crystal  space group  functional  result  observed
B2 RhIn  -  PBEsol  crystallographic density Dx 11.14 g/cc; average nearest-neighbor distance 2.763 Å; a-axis lattice constant 3.190 Å; average distance from the In site to its 8 nearest neighbors 2.763 Å  a = 3.2 Å (CsCl type (B2))
NaIn2  Fd-3m  PBEsol  crystallographic density Dx 5.162 g/cc; average nearest-neighbor distance 3.239 Å; a-axis lattice constant 8.663 Å; average distance from the In site to its 6 nearest neighbors 3.063 Å  -